Computed values

When Mn1 Se4 Zr2 (C2/m) (element: Mn) is calculated with r²SCAN+U+V, the mean U by linear response in r2SCAN is 5.45 eV and the mean V to the ligands by linear response in r2SCAN is 0.48 eV.